Simulation summary

| crystal | case | functional | remark | ΔΦB,n (> 0 when the effective work function increases) [eV] |
|---|---|---|---|---|
| O on N's site in a stack of amorphous HfO2 between TiN(001) electrodes | 4.2 Å inside the electrode from interface 1, at a site bonded to 6 Ti, 8.6×10¹³ per cm² | DFT-r2SCAN | one site in one model; only its sign was checked against measurements | 0.00 |
| interstitial F in a stack of orthorhombic Hf0.5Zr0.5O2 between TiN(111) electrodes | 1.1 Å from the outermost electrode layer at interface 1, areal density 6.3×10¹³ cm⁻² | LAK | one site in one model; the oxide holds a little charge at the Fermi level; only its sign was checked against measurements | -0.01 |